First-principles data

Cu4CrMn3O8 (#166)
functional: PBE+U
magnetic moment: 0.94 μ_B/atom